First-principles data

Hf5Ag (P4/mmm) by HSE06 -> E_form 0.0 eV/atom
HfAuCu4 (F-43m), +1% equibiaxial strain in (001) by PBEsol -> lowest Γ-point phonon frequency excluding acoustic modes (imaginary reported as negative) 97.47 cm-1
CaGa2S2Te2 (C2) by r2SCAN -> average volume per atom 29 Å³/atom
KCuO (I4/mmm), -3% equibiaxial strain in (001) by PBEsol -> E_strained − E_unstrained 9.666 meV/atom, ⟨σ∥⟩ (tension positive) -2.843 GPa
Ba2Pt3 (R-3m) by LDA -> computed bandgap energy 0.0 eV
CsNa2RhCl6 (R-3) by vdW-DF3-opt2 -> average volume per atom 30 Å³/atom
La2Zn3Al (Cm) by HSE06 -> computed bandgap energy 0.0 eV
Zr4CN3 (R-3m), P = 9 GPa by PBEsol -> near-Fermi-level density of states (DOS, window half-width ≈ 0.2 eV) 0.289 states/eV per atom
BaSrAuGe (R3m) by PBEsol (remark: without LO-TO splitting) -> highest Γ-point phonon frequency 169 cm-1
L12 VPd3, +2.4% equibiaxial strain in (111) by SCAN+rVV10 (remark: not the ground state) -> near-Fermi-level density of states (DOS, window half-width ≈ 0.2 eV) 1.160 states/eV per atom, Fermi-surface average of vF 2.317 10⁵ m/s, DOS spin polarization near EF 78.88 %, largest atomic spin magnetic moment 1.626 μ_B, E_strained − E_unstrained 17.03 meV/atom, ⟨σ∥⟩ (tension positive) 8.002 GPa
FrPb2F5 (I4/mmm) by PET-MAD-S 1.6 (machine-learned potential) -> E_form -2.7 eV/atom
LiSr2NSe (P4/mmm) by PBEsol+D3 (remark: without LO-TO splitting) -> highest Γ-point phonon frequency 571 cm-1
Cs2HgPbS4 (C2) by PBEsol (remark: doubtful) -> one-third of the trace of the high-frequency dielectric tensor 6.237, zero-frequency electronic refractive index (directional average) 2.497
Y2InP (R-3m) by PBEsol -> lowest Γ-point phonon frequency excluding acoustic modes (imaginary reported as negative) 93.62 cm-1, ρph(300 K) in the ab plane 47.40 μΩ·cm, c-axis electron-phonon resistivity at 300 K 71.33 μΩ·cm, electron-phonon coupling constant λ 0.546, electron MFP at 300 K 4.105 nm
CsKRb2Mg4P4 (I4mm), +2% biaxial strain in the (100) plane by PBEsol -> average volume per atom 27 Å³/atom
A15 Nb3Si by TM -> E_form -0.5 eV/atom
AlTe (aluminum monotelluride) (R3m) by TASK -> computed bandgap energy 1.8 eV
BaSrIn4O8 (Pm) by HSE06 -> harmonic mean of the directional hole effective masses 1.433 mₑ, polycrystalline shear modulus in the Voigt-Reuss-Hill approximation 44.71 GPa, VRH Young's modulus 118.3 GPa, highest zone-center phonon frequency of the computed cell 570.0 cm-1, excess enthalpy over a mechanical mixture of P21/m BaIn2O4 and P21/m SrIn2O4 6.066 meV/atom, polycrystalline Poisson's ratio ν (Hill average) 0.324
GaAlBSb3 (Imm2) by MACE-MPA-0 (machine-learned potential) -> polycrystalline shear modulus in the Voigt-Reuss-Hill approximation 24.58 GPa, VRH Young's modulus 64.96 GPa, polycrystalline Poisson's ratio ν (Hill average) 0.322, empirically estimated Vickers hardness 3.711 GPa, vL (polycrystal) 4.279 km/s, transverse elastic wave velocity in the polycrystal 2.194 km/s
SrCd2F6 (P-31m) by PBEsol -> average volume per atom 17 Å³/atom
Pb2MnO3 (Immm) by r2SCAN+rVV10 (remark: not the ground state) -> near-Fermi-level density of states (DOS, window half-width ≈ 0.2 eV) 0.158 states/eV per atom, DOS spin polarization near EF 18.23 %, largest atomic spin magnetic moment 3.227 μ_B
TiSeTe (P-3m1), lattice fixed to that of HfSeTe by HSE06+D3(BJ) -> lowest Γ-point phonon frequency excluding acoustic modes (imaginary reported as negative) 24.33 cm-1
Al4Si4AsP3 (Cm) by rev-vdW-DF2 -> computed bandgap energy 1.2 eV
RaAlInTe4 (I222), under uniaxial strain of -1.2% in the [100] direction by PET-MAD-S 1.6 (machine-learned potential) -> average volume per atom 39 Å³/atom